DFT results

At the LDA level, Hf4PtSe6Te4 (space group P3m1) shows a density of states within about 0.4 eV of the Fermi energy of 0.236 states/eV per atom.
According to r²SCAN, TiCo2Al (space group P4/mmm) (on the lattice of MnCo2Al) has a density of states within about 0.4 eV of the Fermi energy of 0.752 states/eV per atom.
At the PBEsol level, rhombohedral Co3AsO8 (space group R-3m, rhombohedral) (pressurized to 10 GPa) shows a density of states within about 0.4 eV of the Fermi energy of 0.693 states/eV per atom, a spin polarization near EF of -63.53 % and a maximum spin magnetic moment on a single atom of 0.499 μ_B.
At the SCAN level, CaRhAs (space group P213) (at 6 GPa) shows a density of states within about 0.4 eV of the Fermi energy of 0.295 states/eV per atom.
At the r²SCAN level, tetragonal Mn8Ru3Pd (space group P4/mmm, tetragonal) (remark: doubtful: it relaxed to a cell whose proportions differ from the given one's by over 8%) shows a density of states within about 0.4 eV of the Fermi energy of 1.085 states/eV per atom, a spin polarization near EF of -6.20 %, an elastic constant C11 of -75.70 GPa, an elastic constant C12 of -181.0 GPa, an elastic constant C13 of -34.00 GPa and an elastic constant C33 of 56.52 GPa.
At the HSEsol level, tetragonal TaPd9Ga2 (space group P4/mmm, tetragonal) shows a density of states within about 0.4 eV of the Fermi energy of 0.297 states/eV per atom.
According to N12, rhombohedral PuNi3 (space group R-3m, rhombohedral) has a density of states within about 0.4 eV of the Fermi energy of 2.095 states/eV per atom, a spin polarization near EF of 68.64 % and a maximum spin magnetic moment on a single atom of 4.948 μ_B.
At the PBEsol level, tetragonal Pt9AuSn2 (space group P4/mmm, tetragonal) (+3% (001) biaxial strain) shows a density of states within about 0.4 eV of the Fermi energy of 0.824 states/eV per atom and an average in-plane stress (tensile positive) of 4.521 GPa.